1. In<sub>2</sub>Al<sub>2</sub>PSbAs<sub>2</sub> [Cmm2]: DFT (r2SCAN) energy of formation -0.41 eV/atom
2. Ni<sub>4</sub>InSn<sub>6</sub> intermetallic [I-42m], (001) face, 14.1 Å film: DFT-PBEsol work function 4.51 eV
3. Tl2ZnSnSe4 [I-42m], (100) surface, 4.0 Å film: DFT-PBEsol electron affinity 4.42 eV
4. Zr<sub>8</sub>NO<sub>2</sub> [P-3m1], (10-10) face, 11.7 Å film: hybrid DFT (HSE06) work function 3.14 eV
5. BaCaMgMoO<sub>6</sub> [F-43m]: r²SCANh (remark: doubtful: the cell and its end members may not have kept one structure) energy of mixing from Ba2MgMoO6 and Ca2MgMoO6 in the Fm-3m structure 19.90 meV/atom
6. monoclinic PbSeO<sub>4</sub>, (001) face, 3.5 Å film: hybrid DFT (HSE06) ionization energy 8.22 eV
7. Nb<sub>3</sub>Mo<sub>13</sub> intermetallic [Pm-3m]: DFT (r2SCAN) bulk modulus 255 GPa
8. InGaNAs [Pmc21], (110) surface, 13.2 Å film: N12 (remark: doubtful: it includes the strain energy of another functional's geometry) surface energy 0.53 J/m2
9. Ca3SnSe4 [P4/mmm], (110) surface, 14.7 Å film: DFT (LDA) ionization energy 4.17 eV
10. rubidium cadmium chromium chloride RbCdCrCl<sub>6</sub> [P312], manganese at the chromium position, 1 in 6: DFT-PBEsol substitution energy 0.73 eV
11. Ba<sub>2</sub>AuO<sub>2</sub>I [R-3m], (11-20) face, 6.5 Å film: sX-LDA calculated smallest direct gap 2.954 eV
12. lead cadmium sulfide PbCd<sub>3</sub>S<sub>4</sub> [Cm], nitrogen at the sulfur position (next to 3 Cd), 1 in 16: DFT-PBEsol net spin moment of the cell 1 μB, largest spin moment on one atom 0.383 μB
13. palladium telluride Pd<sub>3</sub>Te [I-4]: DFT (r2SCAN) lattice constant a 10.34 Å, lattice constant c 5.208 Å, density 10.66 g/cm³, mean distance to the nearest neighbour 2.660 Å, shortest distance between two atoms 2.634 Å
14. calcium platinum arsenide Ca<sub>2</sub>PtAs<sub>2</sub>, thin (001)-oriented layer, about 10 Å thick (on the ordered crystal's own axes), with Sb for the outermost As: hybrid DFT (HSE06) density of states within about 0.2 eV of the Fermi level 0.329 states/eV per atom
15. Ti4SiC2S [P-6m2], (11-20) surface, 4.6 Å film: DFT-PBEsol work function 3.69 eV
16. CsRb<sub>3</sub>Br<sub>4</sub>F<sub>4</sub> [Amm2]: DFT-PBEsol transverse speed of sound in a polycrystal 1.422 km/s, elastic Debye temperature 157.7 K